First-principles data

β-Be$_3$N$_2$, (10$\bar{1}$0) surface, 9.8 Å film; LDA; electron affinity 1.59 eV
Ga$_3$NPAs (space group No. 44), (010) surface, 7.4 Å film; LDA; ionization energy 4.92 eV
Ru$_4$Rh$_5$ (space group No. 139), nickel at the rhodium position (next to 8 Rh and 4 Ru), 1 in 15; r2SCAN; lattice constant a 8.032 Å; lattice constant c 3.779 Å; mean distance from the doped site to its 12 nearest neighbours 2.696 Å; change in volume per atom -0.644 %
ZrNb$_2$C$_2$ (space group No. 71), (100) surface, 4.8 Å film; PBEsol; work function 3.54 eV